[DFT-r2SCAN] Ge3O24P6Sr2Zn (P1, no. 1): mass per unit volume = 3.86 g/cm3, energy relative to the most stable decomposition products = 37 meV atom⁻¹, cohesive energy of the solid = 5.30 eV per atom
[r2SCAN+rVV10] Al2BeP4Sn (I-4, no. 82): mass per unit volume = 3.15 g/cm3, energy relative to the most stable decomposition products = 7 meV atom⁻¹, cohesive energy of the solid = 4.14 eV per atom
[DFT-r2SCAN] BO3Y (R-3c, no. 167): mass per unit volume = 4.13 g/cm3, energy relative to the most stable decomposition products = 32 meV atom⁻¹, cohesive energy of the solid = 7.11 eV per atom
[r2SCAN+rVV10] ZnInSbTe (R3m): mass per unit volume = 5.64 g/cm3, energy relative to the most stable decomposition products = 43 meV atom⁻¹, cohesive energy of the solid = 2.73 eV per atom
[DFT-r2SCAN] Al3GaO6 (C2/m, no. 12): mass per unit volume = 4.27 g/cm3, energy relative to the most stable decomposition products = 12 meV atom⁻¹, cohesive energy of the solid = 6.06 eV per atom
[DFT-r2SCAN] As2MoNbS4 (P21/m, no. 11): mass per unit volume = 4.67 g/cm3, energy relative to the most stable decomposition products = 36 meV atom⁻¹, cohesive energy of the solid = 4.49 eV per atom, electronic DOS g(EF) = 0.22 per eV per atom
[DFT-r2SCAN] Sr3PtTi2O9 (P-3c1): mass per unit volume = 6.42 g/cm3, energy relative to the most stable decomposition products = -3 meV atom⁻¹, cohesive energy of the solid = 5.94 eV per atom
[r2SCAN+rVV10] CsN4TaW (P63, no. 173): mass per unit volume = 6.27 g/cm3, energy relative to the most stable decomposition products = 28 meV atom⁻¹, cohesive energy of the solid = 6.12 eV per atom
[DFT (LDA)] PbTe3W (P-1, no. 2): mass per unit volume = 9.31 g/cm3, electronic DOS g(EF) = 0.16 per eV per atom
[DFT-r2SCAN] Co4KP3 (P4/mmm, no. 123): mass per unit volume = 5.10 g/cm3, energy relative to the most stable decomposition products = 45 meV atom⁻¹, cohesive energy of the solid = 4.23 eV per atom, electronic DOS g(EF) = 0.56 per eV per atom
[DFT-r2SCAN] CuGe4Ni3 (Pm, no. 6): mass per unit volume = 7.96 g/cm3, cohesive energy of the solid = 4.32 eV per atom, electronic DOS g(EF) = 0.369 per eV per atom
[DFT-r2SCAN] Sn3Ge5O12 (R-3): mass per unit volume = 5.03 g/cm3, energy relative to the most stable decomposition products = 21 meV atom⁻¹, cohesive energy of the solid = 4.80 eV per atom